First-principles data

[HSE06 + SOC] rhombohedral BiZnO3 (R3), conduction electrons: highest power factor normalised by the relaxation time at 300 K = 4.1 ×10¹⁰ W/(m K² s), highest power factor normalised by the relaxation time at 600 K = 12 ×10¹⁰ W/(m K² s), highest power factor normalised by the relaxation time at 900 K = 20 ×10¹⁰ W/(m K² s)
[HSE06 + SOC] BaSi7P10 (P1), holes: highest power factor normalised by the relaxation time at 300 K = 9.3 ×10¹⁰ W/(m K² s), highest power factor normalised by the relaxation time at 600 K = 15 ×10¹⁰ W/(m K² s), highest power factor normalised by the relaxation time at 900 K = 16 ×10¹⁰ W/(m K² s)